Computed values

With r²SCAN, we obtain for LaPtSn2 (space group Cmcm) a DOS(EF) (with SOC) of 0.37 per eV per atom.